Simulation summary

Calculations on SrHfPd2Al in I-4m2 with MACE-MPA-0 (machine-learned potential) yield a G$_H$ of 25.60 GPa, a Young's modulus (Voigt–Reuss–Hill average) of 68.25 GPa, a c$_{11}$ of 92.76 GPa, a c$_{12}$ of 60.42 GPa, a c$_{13}$ of 53.18 GPa and a c$_{33}$ of 93.14 GPa.
With DFT (r2SCAN), we obtain for Pd$_3$Rh in Pm$\bar{3}$m, no. 221 a softest optical mode frequency at q = 0 (negative if unstable) of 157.7 cm^-1, a λ$_e$-ph of 0.375 and an average distance an electron travels between collisions at 300 K of 6.659 nm.
With DFT (r2SCAN), we obtain for Ba$_2$Cu$_2$MnO$_2$Se$_2$ in I4/mmm, no. 139 an average volume per atom of 18.8 Å³/atom.
With DFT (r2SCAN), we obtain for AgHg$_2$AlO$_4$ in I$\bar{4}$2m, no. 121 a computed band gap of 0.00 eV.
With DFT (PBEsol), we obtain for Ba$_4$SeS$_2$Te in Pmmm, no. 47 (ε_[001] = +0.5%, uniaxial) a softest optical mode frequency at q = 0 (negative if unstable) of 40.23 cm^-1, a direction-averaged optical dielectric constant of 5.475 and a static refractive index n(0) averaged over directions of 2.340.
With PET-MAD-S 1.6+D3(BJ) (machine-learned potential), we obtain for Zr$_2$PbGeS$_6$Se$_2$ in Cm, no. 8 (under biaxial strain of +0.5% in the (100) plane) a strain energy of 0.305 meV atom⁻¹ and a mean in-plane normal stress in the tension-positive convention of 0.388 GPa.
Calculations on Zn$_6$TiO$_8$ in Fm$\bar{3}$m, no. 225 with MS0 yield an E$_{form}$ of -1.70 eV atom⁻¹.
With DD-r²SCANH, we obtain for RbNa$_2$NbO$_4$ in I$\bar{4}$2m, no. 121 a computed direct gap E$_g$,dir of 7.905 eV.
With hybrid DFT (HSE06), we obtain for brownmillerite Sr$_2$In$_2$O$_5$ (under biaxial strain of +2.4% in the (100) plane) a computed direct gap E$_g$,dir of 2.334 eV.
With DFT (r2SCAN), we obtain for Ru$_2$Ni$_2$GeSi in P4mm, no. 99 an average volume per atom of 12.7 Å³/atom.
With DFT (r2SCAN), we obtain for AuInSTe in I212121 (on the lattice of AgInSTe) an average distance from each atom to its closest neighbor of 2.607 Å and a mean bond length between the Au site and its 4 nearest neighbours of 2.661 Å.
Calculations on ZrNbV4 in F-43m with hybrid DFT (HSE06) (remark: without LO-TO splitting) yield a highest-frequency Γ mode without LO–TO splitting of 246 cm^-1.
Calculations on W$_2$MoSnC$_4$ in P3m1, no. 156 with hybrid DFT (HSE06) yield a computed band gap of 0.00 eV.
Calculations on Ti4AuInN2 in P-6m2 with DFT (PBEsol) yield a c$_{33}$ of 300.2 GPa, a c$_{44}$ of 87.65 GPa, a VRH Poisson's ratio of 0.276, an aggregate compressional wave velocity V$_P$ of 5.960 km/s, a polycrystalline transverse sound velocity of 3.316 km/s and a Debye temperature from elastic wave velocities of 461.4 K.
Calculations on Sn$_4$PbGeS$_2$Te$_4$ in Cm, no. 8 with DFT (r2SCAN) yield a G$_H$ of 16.95 GPa, a Young's modulus (Voigt–Reuss–Hill average) of 42.21 GPa, a highest phonon frequency at q = 0 for the cell used in the calculation of 253.2 cm^-1, a VRH Poisson's ratio of 0.245, an aggregate compressional wave velocity V$_P$ of 2.876 km/s and a polycrystalline transverse sound velocity of 1.670 km/s.
With DFT (PBEsol), we obtain for YPd$_5$Ga in P4/mmm, no. 123 (remark: without LO-TO splitting) a highest-frequency Γ mode without LO–TO splitting of 243 cm^-1.